Calculated properties

compound  case  theory  remark  result
cleavage of the ReO2–O bond in gas-phase ReO3  -  ωB97M-V//ωB97X-D3(BJ)  not checked against measurements  bond cleavage energy at 0 K 6.37 eV
unsupported 8-cation-layer (100) slab cleaved from ferroelectric o-HfO2 (Pca21)  bare slab, in-plane cell relaxed, areas taken before relaxation, polar axis [001]  HSE06 on r2SCAN+rVV10 geometries  not checked against measurements  surface energy σ (mean of both faces) 1.4 J m⁻²; energy with respect to the bulk monoclinic (P21/c) phase 340.0 meV per cation; energy of the parent bulk crystal relative to the bulk monoclinic (P21/c) phase 72.4 meV per cation; magnitude of the vacuum-level step across the film 0.00 eV
slab model of the monoclinic ZrO2 (-111) surface (P21/c, free-standing, 6 cation layers)  2 H2O(ads) per side per cell, cell area 44 Å²  r2SCAN+rVV10  not checked against measurements  tensile surface stress along the 6.76 Å in-plane lattice vector (compression negative) 1.74 N/m; surface stress perpendicular to the 6.76 Å cell edge (tensile positive) 2.11 N/m; magnitude of the surface stress fxy (x along the 6.76 Å cell edge) 0.60 N/m
second transition state for Ga–As bond cleavage in Ga(OH)2(H2O)-AsH2 (GaAs cluster model) by HF in aqueous solution  3 further explicit waters, etchant at 1 mol/L, a path on which the metal first binds the new group; at this point: H transfer  B3LYP-D4/C-PCM  -  length of the Ga–As bond to the leaving group 2.435 Å; imaginary frequency magnitude 999 cm-1
gas-phase reaction P(SiH3)3 → P(SiH3)2 + SiH3  -  PBE0-D3(BJ)  -  d(P-Si) to the leaving ligand in the reactant 2.247 Å; Σ(Wiberg-Mayer bond orders) to the leaving ligand 0.99; relaxed force constant of the dissociating bond 188 N/m; total Bader charge of the departing ligand in the reactant complex 0.56 e; De (frozen fragment geometries) 315 kJ/mol
bare Ge(100), with buckled dimers (p(2×2))  N atom (bonded to 2 C and Si, and to Ge of the surface) of intact adsorbed SiMe3(NMe2), coverage 0.78 per nm²  r2SCAN ΔSCF on r2SCAN+rVV10 geometries  not checked against measurements  XPS chemical shift of N 1s with respect to N bonded to 2 C and one Si in gaseous (dimethylamino)trimethylsilane 0.89 eV; N 1s BE shift (initial-state only, vs. N bound to 2 C and Si in TMSDMA gas) 3.24 eV; final-state term of ΔEB(N 1s) relative to N bonded to 2 C and Si in gaseous (CH3)3SiN(CH3)2 -2.35 eV
isolated TiO2(112) slab of 6 cation layers cleaved from bulk anatase (I41/amd)  both in-plane lattice parameters strained by -2%, bare faces  HSE06 on r2SCAN+rVV10 geometries  not checked against measurements  surface energy σ (mean of both faces, relative to the equally strained crystal) 0.9 J m⁻²; magnitude of the vacuum-level step across the film 0.00 eV
amorphous In-Zn oxide (In:Zn = 1:1)  interstitial H (charge 0; as H on metal; nearest metals Zn at 1.7 Å, In at 2.1 Å, In at 2.4 Å, In at 3.0 Å and In at 3.3 Å)  HSE06 on r2SCAN geometries  not checked against measurements; a learned potential made the glass; the structure isn't a minimum in HSE06; this form is never the stable one in HSE06  standard deviation σ of the entire In, Ga and H hyperfine pattern in ESR 26.4 mT; rms width of the whole ESR spectrum from In, Ga and H hyperfine coupling with the dominant nucleus omitted 17.6 mT; spin participation ratio (as a fraction of a cell of about 160 atoms) 0.042
an isolated pair of neutral N and Ti atoms  lowest electronic state found, relative to the separate atoms  scalar-relativistic LDA  not checked against measurements  V(r = 0.8 Å) 58.53 eV; V(r = 0.9 Å) 29.38 eV; V(r = 1 Å) 13.19 eV; V(r = 1.1 Å) 3.915 eV; V(r = 1.2 Å) -1.582 eV; V(r = 1.3 Å) -4.804 eV
an isolated pair of neutral C and Sb atoms  lowest electronic state found, head-on collision, by centre-of-mass energy  scalar-relativistic MP2  not checked against measurements  minimum approach distance at an energy of 1000 eV 0.4299 Å; minimum approach distance at an energy of 3000 eV 0.273 Å
amorphous Si3N4 with 4.3 NH2 and 4.3 NH per nm²  reaction N-H* + HfCl4 → N-HfCl3* + HCl at a full inhibitor layer of butanoic acid (bound by nPrCOOH + NH2* → C4H7O2* + NH3; 4.3 per nm²), less one molecule per cell,, 1.16 nm² cell, gas at 10 Pa  transition-state theory on r2SCAN+rVV10  not checked against measurements; its edge-sharing tetrahedra may be unusually reactive; one patch of a glass that a learned potential made; the slab has a lower form; with estimated vibrations  Arrhenius Ea of the reaction from the adsorbed state at 250 °C 1.63 eV; log10 of the forward prefactor in s⁻¹ at 250 °C, with the adsorbed state as the initial state 13.1; log10 of the rate constant from the adsorbed state in s⁻¹ at 250 °C -2.6; log10 of the backward rate constant (s⁻¹) at 250 °C 8.0; log10 of the reactive sticking coefficient at 250 °C -5.7
amorphous Si44N62H26 (a model of SiN:H at 20 at.% H concentration)  one He atom, energetically preferred site in one glass model, centered 2.11 Å from the nearest atom of the unperturbed network, closest approach He–H at 2.13 Å, guest at rest  r2SCAN+rVV10  the glass is a bond-switching model  highest harmonic frequency of the guest (host atoms fixed) 260 cm-1; harmonic vibrational frequency of the guest's 2nd highest mode with the glass atoms frozen 170 cm-1; 3rd highest harmonic vibrational wavenumber of the guest in the rigid glass 110 cm-1